Computed values

Q: What does the study of adsorption in HSE06+D4 (starting from r2SCAN's structures) give for the (101) face of kotoite-type Cd3(BO3)2?
A: The ΔE_ads(H2O) at the HSE06-D4 level is -0.86 eV.

Task: estimate the DFT-r2SCAN result for CaCu5-type LaCu5 (#191).
Answer: net magnetic moment μ 0.00 μB per atom

Q: What does evGW0 give for MgCdZn2S4 (#121)?
A: The calculated band gap is 3.88 eV.

Task: estimate the DFT-r2SCAN result for Ag2InTe3 (#44).
Answer: formation energy from the elements -0.23 eV atom⁻¹

Q: What does DFT-r2SCAN give for Ba9BiV5O24 (#8)?
A: The formation energy from the elements is -2.93 eV atom⁻¹.

Q: What does r2SCANh give for Ba6SrCuSn8O24 (#25)?
A: The maximum local magnetic moment is 0.68 μB and the magnetization is 0.00 T.

Task: estimate the r2SCANh result for Tl4Sr8PdUNb10O40 (#83).
Answer: calculated Eg^SOC 2.10 eV, D_calc 6.08 g/cm3 and energy relative to the most stable decomposition products 37 meV/atom

Q: What does DFT-r2SCAN give for Mg3InN (Pm-3m)?
A: The shear modulus G is 51 GPa and the Young's modulus E is 125 GPa.